compound & space group & system & method & remark & result \\
\hline
gas-phase reaction Hf(OEt)4 → HfH(OEt)3 + MeCHO & - & - & CCSD(T)//PBE0-D3(BJ) & not checked against measurements & 298 K reaction enthalpy 231.0 kJ/mol \\
a-InGaZnO (In:Ga:Zn = 3:1:2) & - & O atom (bonded to 1 In, 1 Ga and 1 Zn at 1.87 to 2.16 Å), quenched structure 6, no defects & r2SCAN with semicore states & such values missed their lab check; a learned potential made the glass & C_Q(¹⁷O) 3.01 MHz \\
reaction Mo(C2H5)Cp2Cl* → Mo(C2H4)Cp2Cl* + H* on Mo(110) & - & - & optB88-vdW//rev-vdW-DF2 & this method puts whole depositions too far uphill & energy of reaction with all species adsorbed separately -0.97 eV \\
hafnium(IV) oxide & Pca21 & Al_Hf center, charge 0, spin 1/2, about C1 symmetry, nucleus: O with 1 Al at 1.97 Å and 2 Hf at 2.36 to 2.44 Å, with the most spin & DD-PBE0 on HSE06 geometries & a lower, rearranged state exists; the electron may be partly the host's own & isotropic ¹⁷O HFCC -47.1 MHz; oxygen-17 anisotropic hyperfine constant b, defined by A∥ = a + 2b -121 MHz; ¹⁷O quadrupolar coupling constant C_Q -12.9 MHz; spin-up minus spin-down electron count in the atom's Voronoi cell 0.801 electrons \\